Calculated properties

LiHgSBr (No. 156) / LDA / Hill-averaged shear modulus GH: 7.87 GPa / aggregate Young's modulus Y (VRH): 22.19 GPa / c11: 67.68 GPa / c12: 47.15 GPa / c13: 28.47 GPa
Sc2InAlN4 (No. 12) / PET-OMat-S (machine-learned potential) / Hill-averaged shear modulus GH: 111.5 GPa / aggregate Young's modulus Y (VRH): 280.4 GPa / Poisson's ratio from the Hill-averaged bulk and shear moduli: 0.257 / polycrystalline longitudinal sound velocity: 7.983 km/s / aggregate shear-wave velocity VS: 4.563 km/s / Debye temperature ΘD from the average sound velocity: 675.7 K
RbLiSnCl6 (No. 149) / PET-OMat-S (machine-learned potential) / Hill-averaged shear modulus GH: 6.15 GPa / aggregate Young's modulus Y (VRH): 15.96 GPa / c11: 23.98 GPa / c12: 9.75 GPa / c13: 7.42 GPa / c33: 21.19 GPa
MgOsO4 (No. 30) / MACE-MPA-0 (machine-learned potential) / Hill-averaged shear modulus GH: 68.66 GPa / aggregate Young's modulus Y (VRH): 175.2 GPa / Poisson's ratio from the Hill-averaged bulk and shear moduli: 0.276 / polycrystalline longitudinal sound velocity: 5.628 km/s / aggregate shear-wave velocity VS: 3.130 km/s / Debye temperature ΘD from the average sound velocity: 466.6 K
Ga4AlSb4As (I-4m2) / PBEsol / Hill-averaged shear modulus GH: 31.63 GPa / aggregate Young's modulus Y (VRH): 79.38 GPa / c11: 102.0 GPa / c12: 20.84 GPa / c13: 39.32 GPa
PdCuSb2 (No. 164) / SevenNet-l3i5 (machine-learned potential) / Hill-averaged shear modulus GH: 25.89 GPa / aggregate Young's modulus Y (VRH): 70.99 GPa / c11: 120.4 GPa / c12: 83.24 GPa / c13: 69.70 GPa / c33: 139.0 GPa
Cs2K2Mg4SbAs3 (I4mm) / PET-OMat-S+D3(BJ) (machine-learned potential) / Hill-averaged shear modulus GH: 13.88 GPa / aggregate Young's modulus Y (VRH): 34.89 GPa / Γ-point frequency of the computational cell's topmost phonon branch: 311.3 cm⁻¹ / enthalpy of mixing ΔH_mix from the P4mm end members CsKMg2Sb2 and CsKMg2As2: 12.83 meV per atom / Poisson's ratio from the Hill-averaged bulk and shear moduli: 0.257 / polycrystalline longitudinal sound velocity: 3.402 km/s
Ti3RePt2 (No. 123) / PET-OMat-S (machine-learned potential) / Hill-averaged shear modulus GH: 72.57 GPa / aggregate Young's modulus Y (VRH): 193.7 GPa / c11: 274.2 GPa / c12: 177.0 GPa / c13: 136.8 GPa / c33: 306.9 GPa